DFT results

Al2Ga3P3S3 in Pmm2, no. 25
functional: DFT-r2SCAN
strongest Raman line: 141 cm-1
strongest Raman line percent of area: 20
strongest Raman line efficiency: 430 ×10⁻⁹ per cm per sr
total Raman efficiency: 2200 ×10⁻⁹ per cm per sr
mean electronic permittivity: 6.55

Al6MgO10 in Cm, no. 8
functional: DFT-r2SCAN
strongest Raman line: 363 cm-1
strongest Raman line percent of area: 5
strongest Raman line efficiency: 1.5 ×10⁻⁹ per cm per sr
total Raman efficiency: 29 ×10⁻⁹ per cm per sr
mean electronic permittivity: 2.95